First-principles data

| compound | symmetry | theory | Γ-point frequency of the computational cell's topmost phonon branch [cm^-1] |
|---|---|---|---|
| AlSeCl | P1̄ | MACE-MPA-0+D3(BJ) (machine-learned potential) | 517.5 |